First-principles data

| formula | symmetry | case | theory | work function [eV] |
|---|---|---|---|---|
| NiAs-type titanium arsenide | - | (10$\bar{1}$0) surface plane | r2SCAN | 4.69 |
| Au$_{2}$AgCa$_{2}$ | #71 | (013) surface plane | r2SCAN | 3.16 |
| RuZn4 | I4/m | (101) surface | r2SCAN | 4.40 |
| Cr2GeC MAX phase | P63/mmc | (10-12) surface | r2SCAN | 4.35 |
| Nb2Si | I4/mcm | (312) surface | r2SCAN | 4.07 |
| Bi$_{4}$KCs$_{4}$ | #12 | (100) surface plane | r2SCAN+rVV10 | 1.71 |
| In$_{3}$Sr | #194 | (0001) surface plane | PBEsol | 3.24 |
| Ca3Ni3Ga8 | Immm | (100) surface, no spin | r2SCAN | 3.98 |